Calculated properties

- AlYO2S in P4mm, No. 99, at 300 K: DFT (r2SCAN) median free path of the heat carriers 70 nm, median velocity of the phonons responsible for heat conduction 3.7 km/s, median heat-carrier lifetime 16 ps